Computed values

MoOCl₄(a) → MoOCl₃(a) + Cl(a) on the Mo(110) surface with a preadsorbed oxygen density of 5.3 atoms/nm², slab cell with a surface area of 1.12 nm² by harmonic transition-state theory on optB88-vdW//rev-vdW-DF2 (remark: the same calculation in rev-vdW-DF2 missed its lab check on clean surfaces' barriers; it may split as it lands; the layer rearranges into a higher form than its reference, and a lower one may exist) -> log10 of the reverse rate constant in s⁻¹ at 300 °C, per site at unit coverages 5.4
the reaction TiF2* → TiF* + F* on Si-terminated C49-TiSi2(021) (axes a < c < b) by harmonic transition-state theory on RPBE//rev-vdW-DF2 -> log10 of the reverse rate constant in s⁻¹ at 300 °C, per site at unit coverages 9.0
dissociation step Mo(NH₂)I(ad) → MoI(ad) + NH₂(ad) on β-Mo₂N(001) with mixed Mo/N termination by harmonic transition-state theory on optB88-vdW//rev-vdW-DF2 (remark: the same calculation in rev-vdW-DF2 missed its lab check on barriers) -> log10 of the reverse rate constant in s⁻¹ at 300 °C, per site at unit coverages 9.8
the reaction PF3* → PF2* + F* on Si-terminated NiSi2(111) by harmonic transition-state theory on RPBE//rev-vdW-DF2 -> log10 of the reverse rate constant in s⁻¹ at 300 °C, per site at unit coverages -3.2, log10 of the reaction probability per gas-surface collision at 300 °C -12.2
dissociation step *Ru(CO)₃ → *Ru(CO)₂ + *CO on the (101̄1) facet of Ru by harmonic transition-state theory on r²SCAN+rVV10//rev-vdW-DF2 (remark: the same calculation in rev-vdW-DF2 missed its lab check on barriers; the barrier may be too low, as DFT didn't follow the whole path; an earlier saddle may be higher) -> log10 of the reverse rate constant in s⁻¹ at 300 °C, per site at unit coverages 5.9
NiSi(111), Ni/Si-terminated: cyclo[C(CH₂CH₃)(SiH)CHCHCHCH]* → cyclo[C(CH₂CH₃)(Si)CHCHCHCH]* + H* by harmonic transition-state theory on r²SCAN+rVV10//rev-vdW-DF2 (remark: the same calculation in rev-vdW-DF2 missed its lab check on barriers) -> log10 of the reverse rate constant in s⁻¹ at 300 °C, per site at unit coverages 2.4
Al(CH₃)₂_ads + WOF₄_ads → Al(CH₃)₂F_ads + WOF₃_ads over W(110) by harmonic transition-state theory on RPBE//rev-vdW-DF2 (remark: a bond is so stretched that an adsorbate may be little more than its pieces; only an estimate, as no saddle converged) -> log10 of the reverse rate constant in s⁻¹ at 300 °C, per site at unit coverages 1.6
the reaction NH3* + I* → NH2* + HI* on Al-terminated θ-CuAl2(001) by harmonic transition-state theory on optB88-vdW//rev-vdW-DF2 (remark: the same calculation in rev-vdW-DF2 missed its lab check on barriers; the barrier may be too low, as DFT didn't follow the whole path) -> log10 of the reverse rate constant in s⁻¹ at 300 °C, per site at unit coverages 8.7